Computed values

Within B3LYP-D4/C-PCM, the aqueous Al(OH)F(H₂O)-NHAl(OH)₂(H₂O) + HF₂⁻ reaction (Al–N cleavage, AlN cluster model) (plus 3 explicit H2O, etchant conc. 1 M, route beginning with attachment of the incoming group to the metal) (remark: this method missed its lab check; rough, as its top isn't a saddle; the metal has fewer neighbors than in many solids, so may react far more easily than its film; the metal may hold too few waters; ωB97M-V's barriers on metals are below measured ones; forms with a further bridge, which can be much lower, were left out) is found to have a Gibbs free energy increase at 25 °C between the two points that define the ωB97M-V barrier of 39.6 kJ mol⁻¹.
Within B3LYP-D4/C-PCM, aqueous-phase scission of the germanium–oxygen bond in Ge(OH)₃-OGe(OH)₃ (a molecular model for GeO₂) by HF (plus 6 explicit H2O, etchant conc. 1 M, proceeding associatively) (remark: this method missed its lab check) is found to have a Gibbs free energy increase at 25 °C between the two points that define the ωB97M-V barrier of 6.7 kJ mol⁻¹.
H₂O₂-mediated cleavage of the Ti–N bond in aqueous solution (O–O bond preserved, oxidised titanium nitride surface modelled as a TiF₃-NHTi(OH)₃ cluster) (plus 3 explicit H2O, etchant conc. 1 M, route beginning with attachment of the incoming group to the metal) was studied in B3LYP-D4/C-PCM (remark: this method missed its lab check; the metal has fewer neighbors than in many solids, so may react far more easily than its film; the metal may hold too few waters; ωB97M-V's barriers on metals are below measured ones; forms with a further bridge, which can be much lower, were left out), where its Gibbs free energy increase at 25 °C between the two points that define the ωB97M-V barrier equals 15.4 kJ mol⁻¹.
the Si–O bond-breaking reaction of the OH⁻ anion with the tin silicate cluster Si(OH)₃-OSn(OH)₃ in water (plus 3 explicit H2O, etchant conc. 1 M, proceeding associatively) was studied in B3LYP-D4/C-PCM (remark: this method missed its lab check; the metal has fewer neighbors than in many solids, so may react far more easily than its film; the metal may hold too few waters; forms with a further bridge, which can be much lower, were left out), where its Gibbs free energy increase at 25 °C between the two points that define the ωB97M-V barrier equals 89.7 kJ mol⁻¹.
Si–O bond cleavage in SiF₃-OSiF₃ (a cluster model of SiO₂) by HF together with H₃O⁺ in aqueous solution (reactants plus 3 explicit H2O, preformed etchant complex conc. 1 M, associative mechanism) was studied in B3LYP-D4/C-PCM (remark: this method missed its lab check), where its Gibbs free energy increase at 25 °C between the two points that define the ωB97M-V barrier equals 36.6 kJ mol⁻¹.
Within B3LYP-D4/C-PCM, the aqueous cleavage of the Si-N bond of SiF3-NHSiF3 (a cluster model of silicon nitride) by acid hydrolysis with H3O⁺ (3 further explicit waters, etchant at 1 mol/L, associative path) (remark: this method missed its lab check; probably too high, as the hydronium must stay beside the bond; ωB97M-V's Si-N barriers are far below those from measured etch rates) is found to have a Gibbs free energy increase at 25 °C between the two points that define the ωB97M-V barrier of 44.1 kJ mol⁻¹.
Within B3LYP-D4/C-PCM, the wet-chemical oxidation of the Si-H bond in a SiH(SiH₃)₂-H cluster representing silicon by aqueous HO₂⁻ (stepwise oxidative pathway, 1 M etchant, 6 added explicit waters) (remark: this method missed its lab check) is found to have a Gibbs free energy increase at 25 °C between the two points that define the ωB97M-V barrier of 90.7 kJ mol⁻¹.
the aqueous cleavage of the Si-N bond of Si(NHSiH3)(NH2)2-NH2 (a cluster model of silicon nitride) by acid hydrolysis with H3O⁺ (3 further explicit waters, etchant at 1 mol/L, associative path) was studied in B3LYP-D4/C-PCM (remark: this method missed its lab check; ωB97M-V's Si-N barriers are far below those from measured etch rates), where its Gibbs free energy increase at 25 °C between the two points that define the ωB97M-V barrier equals 26.4 kJ mol⁻¹.
Within B3LYP-D4/C-PCM, the reaction Ga(OH)₂(H₂O)-NHGa(OH)₂(H₂O) + CH3COOH (aq, Ga-N cleavage, GaN cluster model) (plus 3 explicit H2O, etchant conc. 1 M, route beginning with attachment of the incoming group to the metal) (remark: this method missed its lab check; the metal has fewer neighbors than in many solids, so may react far more easily than its film; the metal may hold too few waters; ωB97M-V's barriers on metals are below measured ones; forms with a further bridge, which can be much lower, were left out) is found to have a Gibbs free energy increase at 25 °C between the two points that define the ωB97M-V barrier of 54.6 kJ mol⁻¹.
the reaction in which aqueous acid, as H₃O⁺, hydrolyzes the Ge–N bond of a GeF₃-NH₂ cluster mimicking an oxidized germanium nitride surface (plus 3 explicit H2O, etchant conc. 1 M, proceeding associatively) was studied in B3LYP-D4/C-PCM (remark: this method missed its lab check), where its Gibbs free energy increase at 25 °C between the two points that define the ωB97M-V barrier equals 96.5 kJ mol⁻¹.
Within B3LYP-D4/C-PCM, Ti-O bond breaking by acid hydrolysis (H₃O⁺, aqueous) in the Ti(OH)₃-OTi(OH)₃ cluster model of TiO₂ (no further explicit waters, etchant at 1 mol/L, hydrolysis) (remark: this method missed its lab check; the metal has fewer neighbors than in many solids, so may react far more easily than its film; the metal may hold too few waters; with so few waters the barrier may be far off; ωB97M-V's barriers on metals are below measured ones; forms with a further bridge, which can be much lower, were left out) is found to have a Gibbs free energy increase at 25 °C between the two points that define the ωB97M-V barrier of 53.8 kJ mol⁻¹.
Within B3LYP-D4/C-PCM, the aqueous cleavage of the Si-C bond of SiF₃-C₂H₅ (a cluster model of a low-k film, as made or after a plasma) by OH⁻ (plus 3 explicit H2O, etchant conc. 1 M, proceeding associatively) (remark: this method missed its lab check) is found to have a Gibbs free energy increase at 25 °C between the two points that define the ωB97M-V barrier of 156.7 kJ mol⁻¹.
Within B3LYP-D4/C-PCM, Sn–O bond cleavage in Sn(OH)₃-OSn(OH)₂CH₃ (tin-oxo photoresist cluster model) by HCl in aqueous solution (extra explicit H2O: 3, etchant: 1 mol/L, preassociated, pathway: metal binds incoming ligand first) (remark: this method missed its lab check; the metal has fewer neighbors than in many solids, so may react far more easily than its film; the metal may hold too few waters; ωB97M-V's barriers on metals are below measured ones; forms with a further bridge, which can be much lower, were left out) is found to have a Gibbs free energy increase at 25 °C between the two points that define the ωB97M-V barrier of 26.3 kJ mol⁻¹.
Within B3LYP-D4/C-PCM, the aqueous cleavage of the Zn-O bond of Zn(OH)(H2O)2-OZn(OH)(H2O)2 (a cluster model of an oxide of In, Ga, Zn or Sn, such as IGZO or ITO) by H2O2 (keeping its O-O bond) (plus 3 explicit H2O, etchant conc. 1 M, route beginning with attachment of the incoming group to the metal) (remark: this method missed its lab check; the metal has fewer neighbors than in many solids, so may react far more easily than its film; the metal may hold too few waters; ωB97M-V's barriers on metals are below measured ones; forms with a further bridge, which can be much lower, were left out) is found to have a Gibbs free energy increase at 25 °C between the two points that define the ωB97M-V barrier of 26.4 kJ mol⁻¹.
Within B3LYP-D4/C-PCM, neutral Ge–Si bond hydrolysis in Ge(SiH₃)(OH)₂–SiH₃ (SiGe cluster model) in water (6 additional explicit water molecules, pure water, direct pathway without an adduct) (remark: this method missed its lab check; ωB97M-V's barriers for Ge and SiGe are far above those from measured etch rates) is found to have a Gibbs free energy increase at 25 °C between the two points that define the ωB97M-V barrier of 154.7 kJ mol⁻¹.
Within B3LYP-D4/C-PCM, water attack on B(OH)₂–OSi(OH)₃ with B–O bond rupture in the aqueous phase (molecular model of borosilicate glass) (associative pathway in pure water, 6 extra explicit H2O) (remark: this method missed its lab check) is found to have a Gibbs free energy increase at 25 °C between the two points that define the ωB97M-V barrier of 25.9 kJ mol⁻¹.